anti-ThCr2Si2-type Er₂BiO₂ [I4/mmm, tetragonal] was studied in r2SCAN, where its 5d-projected electron count per Er site in the occupied bands equals 1.4, its Er 5d-band center vs. EF (occupied states) equals -4.75 eV, its 6s-projected electron count per Bi site in the occupied bands equals 1.8, its Bi 6s-band center vs. EF (occupied states) equals -10.76 eV, its 6p-projected electron count per Bi site in the occupied bands equals 3.7 and its Bi 6p-band center vs. EF (occupied states) equals -2.14 eV.

VMoAs₄ [Cm, monoclinic] was studied in r2SCAN, where its 4p-projected electron count per As site in the occupied bands equals 3.4 and its As 4p-band center vs. EF (occupied states) equals -4.05 eV.

Within r2SCAN, SrLaAl₄ [F4̄3m, cubic] is found to have a 5d-projected electron count per La site in the occupied bands of 2.5, a La 5d-band center vs. EF (occupied states) of -2.00 eV, a 4f-projected electron count per La site in the occupied bands of 0.2, a La 4f-band center vs. EF (occupied states) of -1.33 eV, a 3p-projected electron count per Al site in the occupied bands of 2.2 and an Al 3p-band center vs. EF (occupied states) of -2.66 eV.

Within r2SCAN, BaGe₄O₉ [P321, trigonal] is found to have a 2p-projected electron count per O site in the occupied bands of 5.1 and an occupied O 2p band centre relative to the VBM of -2.20 eV.

Sr2NpPuN4 [P2/m] was studied in r2SCAN, where its 6d-projected electron count per Np site in the occupied bands equals 1.7, its Np 6d-band center vs. EF (occupied states) equals -3.14 eV, its 5f-projected electron count per Np site in the occupied bands equals 3.8, its Np 5f-band center vs. EF (occupied states) equals -1.15 eV, its 6d-projected electron count per Pu site in the occupied bands equals 1.7 and its Pu 6d-band center vs. EF (occupied states) equals -3.05 eV.

Within r2SCAN+U, Sc₄Np₄O₁₁ [Pm, monoclinic] is found to have a 2p-projected electron count per O site in the occupied bands of 4.9 and an occupied O 2p band centre relative to the VBM of -5.39 eV.

Mn₁₃Si₂ [P1̄, triclinic] was studied in r2SCAN, where its 3d-projected electron count per Mn site in the occupied bands equals 5.7, its Mn 3d-band center vs. EF (occupied states) equals -3.02 eV, its 3p-projected electron count per Si site in the occupied bands equals 3.5 and its Si 3p-band center vs. EF (occupied states) equals -4.22 eV.

CsRb2K2ReO6 [C2/m] was studied in r2SCAN, where its 5d-projected electron count per Re site in the occupied bands equals 3.8, its occupied Re 5d band centre relative to the VBM equals -4.17 eV, its 2p-projected electron count per O site in the occupied bands equals 5.0 and its occupied O 2p band centre relative to the VBM equals -1.59 eV.

MnNiAs₂ [Pmn2₁, orthorhombic] was studied in r2SCAN, where its 3d-projected electron count per Mn site in the occupied bands equals 5.6, its Mn 3d-band center vs. EF (occupied states) equals -3.29 eV, its 3d-projected electron count per Ni site in the occupied bands equals 8.8, its Ni 3d-band center vs. EF (occupied states) equals -2.30 eV, its 4s-projected electron count per As site in the occupied bands equals 1.7 and its As 4s-band center vs. EF (occupied states) equals -11.65 eV.

ordered Zr₁.₅Ti₀.₅In [Cmmm, orthorhombic] was studied in r2SCAN, where its 5p-projected electron count per In site in the occupied bands equals 2.4 and its In 5p-band center vs. EF (occupied states) equals -2.50 eV.

Bi2(SO4)3 [P21/c] was studied in r2SCAN, where its 6s-projected electron count per Bi site in the occupied bands equals 1.9, its occupied Bi 6s band centre relative to the VBM equals -8.01 eV, its 6p-projected electron count per Bi site in the occupied bands equals 1.1, its occupied Bi 6p band centre relative to the VBM equals -5.42 eV, its 3p-projected electron count per S site in the occupied bands equals 1.2 and its occupied S 3p band centre relative to the VBM equals -6.21 eV.

BiCmO₃ [C2/m, monoclinic] was studied in r2SCAN, where its 6s-projected electron count per Bi site in the occupied bands equals 1.7, its occupied Bi 6s band centre relative to the VBM equals -8.96 eV, its 6p-projected electron count per Bi site in the occupied bands equals 1.4, its occupied Bi 6p band centre relative to the VBM equals -4.20 eV, its number of electrons in occupied 6d states per curium atom equals 1.2 and its centre of the filled Cm 6d band with respect to the valence band maximum equals -3.18 eV.

Within r2SCAN, Lu₄O₄Se₃ [Amm2, orthorhombic] is found to have a 5d-projected electron count per Lu site in the occupied bands of 1.3, an occupied Lu 5d band centre relative to the VBM of -4.26 eV, a 4f-projected electron count per Lu site in the occupied bands of 14, an occupied Lu 4f band centre relative to the VBM of -4.21 eV, a 2p-projected electron count per O site in the occupied bands of 4.9 and an occupied O 2p band centre relative to the VBM of -4.21 eV.

Within r2SCAN+U, NpO₂(SO₄) [P2₁/c, monoclinic] is found to have a 6d-projected electron count per Np site in the occupied bands of 1.6, an occupied Np 6d band centre relative to the VBM of -3.91 eV, a 5f-projected electron count per Np site in the occupied bands of 3.7, an occupied Np 5f band centre relative to the VBM of -1.60 eV, a 3p-projected electron count per S site in the occupied bands of 1.2 and an occupied S 3p band centre relative to the VBM of -6.19 eV.

baddeleyite-type NbON was studied in r2SCAN, where its 4d-projected electron count per Nb site in the occupied bands equals 2.6, its occupied Nb 4d band centre relative to the VBM equals -3.95 eV, its 2p-projected electron count per O site in the occupied bands equals 4.8, its occupied O 2p band centre relative to the VBM equals -3.34 eV, its 2p-projected electron count per N site in the occupied bands equals 4.0 and its occupied N 2p band centre relative to the VBM equals -2.59 eV.

Within r2SCAN, Sr2Rh5Sn4 [Fmmm] is found to have a 4d-projected electron count per Rh site in the occupied bands of 8.6, a Rh 4d-band center vs. EF (occupied states) of -2.27 eV, a 5s-projected electron count per Sn site in the occupied bands of 1.4, a Sn 5s-band center vs. EF (occupied states) of -7.97 eV, a 5p-projected electron count per Sn site in the occupied bands of 2.7 and a Sn 5p-band center vs. EF (occupied states) of -3.26 eV.